Simulation summary

| Crystal | Space group | System | Functional | Remark | E_vac − E_CBM [eV] |
|---|---|---|---|---|---|
| (11-20) rhombohedral perovskite LaGaO3 surface | - | 11.1 Å thick film | DFT-PBEsol | - | 3.50 |
| (010) RbAgHfTe3 surface | #11 | 8.3 Å thick film | PW91 | - | 3.27 |
| (11-20) Y2SSe2 surface | #187 | 8.8 Å thick film | HSE06@PBE | - | 2.79 |
| (11-20) ordered Ga0.75Al0.25As surface | #156 | 10.0 Å thick film | HSE06@PBE | - | 3.63 |
| (010) ordered Si0.25Ge0.75 surface | #44 | H-passivated thin film, t = 19.6 Å | optB86b-vdW | - | 4.18 |
| (11-20) MgHgZnTe3 surface | #156 | 9.0 Å thick film | DFT-PBE | - | 3.67 |
| (100) BaLa2Cl8 surface | #12 | 12.6 Å thick film | DFT-PBEsol | - | 3.47 |
| HfSn3Se8 | #164 | sheet, 3-layer | HSE06@PBE | - | 5.59 |
| AgSbSeTe | P3m1 | (11-20) surface, 8.5 Å film | HSE06@PBE | - | 4.04 |
| Sb2Se2Te | #160 | sheet, 1L nanosheet | DFT (LDA) | doubtful | 4.43 |
| (100) Zn3SSe2 surface | #36 | 5.9 Å thick film | rSCAN | - | 3.42 |
| ordered Mg0.5Zn0.5Sn3O4 | - | sheet | DFT-PBE | doubtful | 2.74 |